Computed values

Within r2SCAN, Sc₅CNCl₇ [P1, No. 1] (near configuration) is found to have a density of electronic states g(E) within roughly 0.4 eV on either side of the Fermi level of 0.228 states/eV per atom. a CuAgLa₂(110) slab [P4/mmm, No. 123] (10.5 Å thick film) was studied in r2SCAN, where its work function φ equals 2.81 eV. a V₂Ti₃N₄(001) slab [C2/m, No. 12] (12.4 Å thick film) was studied in HSE06, where its density of electronic states g(E) within roughly 0.2 eV on either side of the Fermi level equals 0.330 states/eV per atom. Within rVV10, Sb6Se2Te7 [Cm] is found to have an enthalpy of formation of -0.15 eV/atom. The neutral Ir self-interstitial (Irᵢ) in Ir₄ScSr₂Ge₃ [P-4m2, No. 115] (30-atom supercell, referenced to the pure elements) was studied in LDA (remark: doubtful: it includes the strain energy of another functional's geometry), where its E_form equals 1.31 eV. A neutral La-on-Ir antisite defect (La_Ir) in IrLaSr [P3m1, No. 156] (cell size N_atoms = 27) was studied in GAM, where its density of electronic states g(E) within roughly 0.4 eV on either side of the Fermi level equals 0.895 states/eV per atom. a LaCaS₂(110) slab [P4/mmm, No. 123] (14.3 Å thick film) was studied in HISS+SOC (remark: doubtful: it includes the strain energy of another functional's geometry), where its surface energy σ equals 0.58 J m-2. Within PBEsol, Pt₂Te₃ [C2/m, No. 12] is found to have a density of electronic states g(E) within roughly 0.4 eV on either side of the Fermi level of 0.318 states/eV per atom. Within BEEF-vdW, AuScBa [P4/nmm, No. 129] (remark: doubtful: it includes the strain energy of another functional's geometry) is found to have an enthalpy of formation of -0.47 eV/atom. Within r2SCAN, CoHfSi₂ [Cmcm, No. 63] is found to have a cell length a of 3.744 Å, a unit-cell parameter b of 15.61 Å, a c-axis lattice parameter of 3.889 Å, a ρ_calc of 8.578 g/cm3, a mean nearest-neighbour (NN) spacing of 2.336 Å and a minimum interatomic distance of 2.124 Å. Within EAM (force field), the (001) surface of Zr4Al [I4/m] (8.5 Å film) is found to have a surface energy σ of 1.29 J m-2. Within N12, In₃Pd [Cmcm, No. 63] (remark: doubtful: it relaxed to a cell whose proportions differ from the given one's by over 8%) is found to have a theoretical E_gap of 0.00 eV. MnPd3Pt2 [C2] was studied in r2SCAN (remark: not the ground state), where its ν_VRH equals 0.354, its polycrystalline P-wave velocity equals 4.448 km/s, its polycrystalline transverse sound velocity equals 2.115 km/s and its elastic Debye temperature θD equals 287.2 K. A neutral vacancy on the O sublattice (V_O) (site 6 of 8) in ZrHfGe₂O₈ [Pm, No. 6] (cell size N_atoms = 24) was studied in rev-vdW-DF2, where its theoretical maximum gap around the Fermi energy equals 1.946 eV and its theoretical E_gap (HOMO-LUMO) equals 1.946 eV. The (100) surface of RbNa2H3 [Immm] (7.6 Å film) was studied in SOGGA, where its electron affinity (EA) equals 1.08 eV. Zn₂Pt₇Sr₃ [C2/m, No. 12] was studied in r2SCAN, where its density of electronic states g(E) within roughly 0.4 eV on either side of the Fermi level equals 0.429 states/eV per atom. a SrSiAs₂(110) slab [I-42d, No. 122] (7.5 Å thick film) was studied in r2SCAN, where its electron affinity (EA) equals 2.76 eV. a Zn₆Au₃Ca₂(10-10) slab [P-62m, No. 189] (19.8 Å thick film) was studied in HSE06 (remark: doubtful: it includes the strain energy of another functional's geometry), where its surface energy σ equals 0.94 J m-2. a FeCr₄Nb₅(110) slab [P4/mmm, No. 123] (8.6 Å thick film) was studied in r2SCAN, where its density of electronic states g(E) within roughly 0.2 eV on either side of the Fermi level equals 0.886 states/eV per atom, its spin polarization near the Fermi level equals -21.05 % and its largest on-site spin moment equals 2.873 Bohr magnetons. Cl substituting for Te in Sn2SSe2Te [C2/m] (1 in 4) was studied in SG4, where its substitutional energy equals -1.18 eV. Pt substituting for Fe in Fe2Al3Si [Fd-3m] (1 in 8) was studied in r2SCAN (remark: doubtful: the cells may be in different spin or electronic states, so their differences needn't come from the stated change), where its cell length a equals 10.78 Å, its ⟨d⟩ from the doped site to its 12 NNs equals 2.644 Å and its change in cell volume per atom equals 3.209 %. Within HSE06, Ru substituting for Ga in delafossite CuGaO2 [R-3m] (14.3% Ru) is found to have a cell length a of 3.009 Å, a c-axis lattice parameter of 17.12 Å, a ⟨d⟩ from the doped site to its 6 NNs of 2.052 Å and a change in cell volume per atom of 1.388 %. a Cu₂RhMg₃(10-10) slab [P-3m1, No. 164] (15.2 Å thick film) was studied in r2SCAN, where its work function φ equals 3.82 eV. a Ti₂La₂O₇(110) slab [C2/m, No. 12] (5.8 Å thick film) was studied in vdW-DF2 (remark: doubtful: it includes the strain energy of another functional's geometry), where its surface energy σ equals 0.86 J m-2. Within HSE06, a RuCs₂O₂Cl₄(100) slab [I4/mmm, No. 139] (10.9 Å thick film) is found to have an electron affinity (EA) of 4.63 eV. An Ag substitutional on Rh (Ag_Rh) (site 1 of 2) in Al₆CuNi₂Rh₃ [C2/m, No. 12] (on 1 of 9 sublattice sites) was studied in OFR2, where its density of electronic states g(E) within roughly 0.4 eV on either side of the Fermi level equals 0.433 states/eV per atom. Ni₆Fe₃Mn [P2₁/m, No. 11] was studied in HSE06, where its density of electronic states g(E) within roughly 0.4 eV on either side of the Fermi level equals 0.227 states/eV per atom, its spin polarization near the Fermi level equals -14.25 % and its largest on-site spin moment equals 3.922 Bohr magnetons. Within HLE16, a NbNaKOF₅(100) slab [P4/nmm, No. 129] (11.9 Å thick film) is found to have an E_vac − E_VBM of 10.08 eV. MoZrTi₂Te₈ [P2/m, No. 10] was studied in rVV10 (remark: not the ground state), where its atomic volume equals 28.4 Å3/atom. Within r2SCAN, a Zn₂Ni₃W(110) slab [P4/mmm, No. 123] (11.3 Å thick film) is found to have a surface energy σ of 2.30 J m-2. Zr₂Er₂O₇ [C2/m, No. 12] was studied in PBEsol, where its mean Er–neighbor distance (6 nearest neighbors) equals 2.263 Å. Zn substituting for Al in NiAl2O4 [Fd-3m] (1 in 16) was studied in HISS, where its total spin magnetic moment of the cell equals 17 Bohr magnetons and its largest on-site spin moment equals 1.947 Bohr magnetons.